DFT results

Task: estimate the r2SCAN result for rhombohedral I3 K1 Sr1 (#161).
Answer: formation energy -1.85 eV per atom

Task: estimate the r2SCAN result for rhombohedral silicon monotelluride (#160).
Answer: formation energy 0.26 eV per atom

Q: What does HSE06+D3 give for trigonal Li6 S2 Te1 (#164)?
A: The formation energy is -1.40 eV per atom.

Task: estimate the r2SCAN result for cubic Cu1 Li1 Te1 (#216).
Answer: formation energy -0.56 eV per atom

Task: estimate the HSE06 result for orthorhombic As1 Cu1 Te1 (#62).
Answer: formation energy -0.11 eV per atom

Q: What does r2SCAN give for CsAu4Ga4 (I4/m)?
A: The formation energy is -0.32 eV per atom.

Task: estimate the r2SCAN+rVV10 result for orthorhombic Cd2 Mg1 Sb6 (#22).
Answer: formation energy -0.10 eV per atom

Task: estimate the r2SCAN+rVV10 result for orthorhombic Co5 Ge5 Li3 Sc1 Ti1 V3 (#44).
Answer: formation energy -0.32 eV per atom

Q: What does r2SCAN give for rhombohedral F2 Na2 S2 Sn1 (#166)?
A: The formation energy is -1.80 eV per atom.

Q: What does r2SCAN give for rhombohedral Bi1 S1 Y2 (#166)?
A: The formation energy is -1.61 eV per atom.

Task: estimate the r2SCAN result for HgZnSn2P4 (I-4).
Answer: formation energy -0.14 eV per atom

Q: What does r2SCAN give for cubic Mg4 N12 P6 Te1 (#217)?
A: The formation energy is -0.96 eV per atom.

Task: estimate the r2SCAN+rVV10 result for BiOCl (P4/ncc).
Answer: formation energy -1.47 eV per atom
In the lab, BiOCl (tetragonal, P4/nmm) shows a formation enthalpy of -366.9 kJ/mol (298 K).

Task: estimate the r2SCAN+rVV10 result for monoclinic Li3 Lu3 Pb2 Te8 (#10).
Answer: formation energy -1.18 eV per atom

Task: estimate the r2SCAN result for rhombohedral Be1 Li1 P1 (#160).
Answer: formation energy -0.59 eV per atom

Task: estimate the r2SCAN result for hexagonal Ba4 Ca1 Nb2 O12 Ti1 (#186).
Answer: formation energy -3.27 eV per atom